Computed values

We ran LDA on Al3InAsSb3 in P3m1, #156 and found that its formation energy is -0.17 eV atom⁻¹.